monoclinic NiVSi3 [P2/m] was studied in DFT-PBEsol, where its average of the 14 shortest interatomic distances from the V site equals 2.889 Å.
Within DFT-r2SCAN, monoclinic VWSiGe3 [C2] is found to have an average of the 14 shortest interatomic distances from the V site of 2.865 Å.
Within DFT-r2SCAN, TaW2Ti4V2 [C2/m] is found to have an average of the 14 shortest interatomic distances from the V site of 2.912 Å.